MoFeRh14 in P4/mmm, Ni substituting for Rh (site 2 of 5), 1 in 28; DFT (PBEsol); substitution energy: -0.1 eV